Computed values

## orthorhombic YTaN2(111) surface (space group Pnma)
DFT (r2SCAN) results
work function φ: 3.16 eV